Calculations on simple cubic Ge with DFT-r2SCAN (remark: doubtful) yield an average Fermi velocity of 14.49 10⁵ m/s.